{"compound": "amorphous Al2O3 with 7.2 OH per nm²", "system": "reaction O-H* + MoO2Br2 → O-MoO2Br* + HBr at a full inhibitor layer of acetic acid (bound by AcOH + OH* → C2H3O2* + H2O; 5.4 per nm²), 1.11 nm² cell", "method": "r2SCAN+rVV10", "remark": "one patch of a glass that a learned potential made; the reference layer relaxed to a lower form; the slab has a lower form", "Bader charge of the reacting O atom at the transition state [e]": -1.33, "Bader charge of the reacting H atom at the transition state [e]": 0.39, "Bader charge of the reacting Mo atom at the transition state [e]": 2.58, "Bader charge of the reacting Br atom at the transition state [e]": -0.48}
{"compound": "methylated amorphous SiO2 with 2.8 Si-CH3/nm² and 1.4 OH/nm² (model of SiOCH)", "system": "reaction O-H* + TaCl5 → O-TaCl4* + HCl at a full inhibitor layer of (dimethylamino)trimethylsilane (bound by SiMe3(NMe2) + H* → SiC3H9* + C2H7N; 0.7 per nm²), 1.45 nm² surface unit cell", "method": "r2SCAN+rVV10", "remark": "one patch of a glass that a learned potential made; the slab may have a lower form", "Bader charge of the reacting O atom at the transition state [e]": -1.43, "Bader charge of the reacting H atom at the transition state [e]": 0.48, "Bader charge of the reacting Ta atom at the transition state [e]": 2.66, "Bader charge of the reacting Cl atom at the transition state [e]": -0.47}
{"compound": "bare amorphous HfO2", "system": "ligand transfer O* + COCl2 → O-COCl* + Cl*, which hands Cl to a top Hf atom (originally bonded to 5 O), 1.19 nm² cell", "method": "r2SCAN+rVV10", "remark": "one patch of a glass that a learned potential made", "Bader charge of the reacting O atom at the transition state [e]": -1.24, "Bader charge of the reacting Hf atom at the transition state [e]": 2.68, "Bader charge of the reacting C atom at the transition state [e]": 1.49, "Bader charge of the reacting Cl atom at the transition state [e]": -0.31}